Simulation summary

Calculations on a lone Mg ad-atom on Cu(100) with r2SCAN+rVV10 yield a distance to the closest Cu atom at the transition state for the easiest surface hop of 2.49 angstrom, a hTS of the easiest hop (zero at the clean surface's outermost atom) of 2.10 angstrom, a Bader charge at the transition state of the lowest-barrier hop of 0.94 e and a magnitude of the adatom's Hirshfeld spin moment at the transition state of the lowest-barrier hop of 0.00 Bohr magnetons.